Calculated properties

[HSE06 ΔSCF on r2SCAN+rVV10 geometries] Si(111) surface with each outermost Si atom capped by one H atom, S atom (bonded to 2 Si of the surface) of adsorbed atomic S, adsorbed at an areal density of 0.87/nm² (remark: its lab check passed, but had no case like this; at best metastable, as a reacted form is lower; a bond of the surface opens): core-level S 2p3/2 binding energy (from the vacuum level of the adsorbate-free surface, calibrated to one measured line) = 166.26 eV
[r2SCAN ΔSCF on r2SCAN+rVV10 geometries] zb-ZnS(110) with one H2S per outermost Zn, 1/3 dissociated into SH + H, surface S atom (bonded to H and Zn; accepting an H bond from O, donating an H bond to S; 0.1 Å above the adsorbate-free surface's top heavy atom) beside reacted O3 (split into HO2 (with H from the slab, on S) and HOS (with SH from the slab, on Zn)), adsorbed at an areal density of 0.82/nm² (remark: its lab check passed, but had no case like this; the surface is metastable, as it has a lower form; other products may be lower): core-level S 2p3/2 binding energy (from the vacuum level of the adsorbate-free surface, calibrated to one measured line) = 166.40 eV, core-level S 2p3/2 binding-energy shift (relative to the substrate's own line) = 0.03 eV, initial-state part of the S 2p3/2 shift (relative to the substrate's own line) = -0.76 eV, final-state (screening) part of the S 2p3/2 shift (relative to the substrate's own line) = 0.79 eV